According to transition-state theory on r²SCAN+rVV10, bis(tert-butylimido)bis(dimethylamido)molybdenum adsorbed on a full inhibitor layer of bis(dimethylamino)dimethylsilane (bound by SiMe2(NMe2)2 + H* → SiC4H12N* + C2H7N; 2.1 per nm²) on amorphous SiO2 with 4.1 OH per nm² (1.45 nm² cell, gas at 10 Pa) (remark: not checked against measurements; one patch of a glass that a learned potential made; the slab has a lower form; with estimated vibrations) has a log10 of the equilibrium site occupancy (fraction of sites) by the intact molecule at 250 °C, neglecting reactions of -9.1. According to transition-state theory on r²SCAN+rVV10, HfCl4 adsorbed on a full inhibitor layer of (dimethylamino)trimethylsilane (bound by SiMe3(NMe2) → SiC5H14N* + ½ H2; 2.0 per nm²), less one molecule per cell, on clean (110) facet of W (1.48 nm² cell, gas at 10 Pa) (remark: not checked against measurements; with estimated vibrations) has a log10 of the equilibrium site occupancy (fraction of sites) by the intact molecule at 250 °C, neglecting reactions of 0.0. According to transition-state theory on optB88-vdW//r²SCAN+rVV10, (ethylcyclopentadienyl)(pyrrolyl)ruthenium adsorbed on a full inhibitor layer of bis(dimethylamino)dimethylsilane (bound by SiMe2(NMe2)2 → SiC6H17N2* + ½ H2; 1.9 per nm²) on bare Ru(0001) (1.57 nm² cell, gas at 10 Pa) (remark: not checked against measurements; it binds more strongly between the inhibitors; rates may be too high at low temperature; with estimated vibrations) has a log10 of the equilibrium site occupancy (fraction of sites) by the intact molecule at 250 °C, neglecting reactions of -6.3. At the transition-state theory on HSE06-D3(BJ)//r²SCAN+rVV10 level, bis(ethylbenzene)molybdenum adsorbed on a full inhibitor layer of butanal (bound by butanal → C4H8O*; 0.9 per nm²) on amorphous Si3N4 film surface with NH2 and NH site densities of 4.3 and 4.3 nm⁻², respectively (1.16 nm² cell, gas at 10 Pa) (remark: not checked against measurements; crowded by its periodic images; one patch of a glass that a learned potential made; the slab has a lower form; with estimated vibrations) shows a log10 of the equilibrium site occupancy (fraction of sites) by the intact molecule at 250 °C, neglecting reactions of -3.2. According to transition-state theory on rev-vdW-DF2//r²SCAN+rVV10, methoxytrimethylsilane adsorbed on a-Al2O3 (7.2 OH/nm²) (1.11 nm² cell, gas at 10 Pa) (remark: not checked against measurements; one patch of a glass that a learned potential made; the slab has a lower form) has a log10 of the equilibrium site occupancy (fraction of sites) by the intact molecule at 250 °C, neglecting reactions of -5.8. According to transition-state theory on optB88-vdW//r²SCAN+rVV10, TaCl5 adsorbed on a full inhibitor layer of aniline (bound by aniline → C6H6N* + ½ H2; 5.4 per nm²) on bare Cu(111) (1.48 nm² cell, gas at 10 Pa) (remark: not checked against measurements; with estimated vibrations) has a log10 of the equilibrium site occupancy (fraction of sites) by the intact molecule at 400 °C, neglecting reactions of -9.8. According to transition-state theory on ωB97M-V//r²SCAN+rVV10, tricarbonyl(trimethylenemethane)ruthenium adsorbed on a full inhibitor layer of acetic acid (bound by AcOH + OH* → C2H3O2* + H2O; 6.7 per nm²) on a-HfO2 (6.7 OH/nm²) (1.19 nm² cell, gas at 10 Pa) (remark: not checked against measurements; one patch of a glass that a learned potential made; with estimated vibrations) has a log10 of the equilibrium site occupancy (fraction of sites) by the intact molecule at 250 °C, neglecting reactions of -7.8.